Calculated properties

Si5C (I-4m2); DFT (r2SCAN); near-Fermi-level density of states (DOS, window half-width ≈ 0.4 eV): 0.057 states/eV per atom
B27 titanium monosilicide; DFT-PBE; near-Fermi-level density of states (DOS, window half-width ≈ 0.4 eV): 0.405 states/eV per atom
aluminum hafnium zirconium carbide (Al4HfZrC5) (#160); DFT-PBEsol; near-Fermi-level density of states (DOS, window half-width ≈ 0.4 eV): 0.156 states/eV per atom
GaAl5N4As2 (#156), carbon incorporated on the nitrogen sublattice (site 1 of 4), site fraction 1/16; DFT-PBE; near-Fermi-level density of states (DOS, window half-width ≈ 0.4 eV): 0.107 states/eV per atom
BaMg2Zn2Si3 (P-4m2); DFT (r2SCAN); near-Fermi-level density of states (DOS, window half-width ≈ 0.4 eV): 0.142 states/eV per atom
intermetallic TaMoCo6 (#123), neutral molybdenum vacancy, 32-atom supercell; DFT-PBE; near-Fermi-level density of states (DOS, window half-width ≈ 0.4 eV): 1.037 states/eV per atom; spin polarization around the Fermi energy: -46.29 %; largest atomic spin magnetic moment: 0.993 μB
ScBC (#194); DFT (LDA); near-Fermi-level density of states (DOS, window half-width ≈ 0.4 eV): 0.145 states/eV per atom
ordered Ta0.5Nb0.5Co2 (#216), neutral tantalum vacancy, 24-atom supercell; DFT-PBE; near-Fermi-level density of states (DOS, window half-width ≈ 0.4 eV): 1.392 states/eV per atom; spin polarization around the Fermi energy: -0.34 %; total spin moment ms of the cell: 0.104 μB; largest atomic spin magnetic moment: 0.017 μB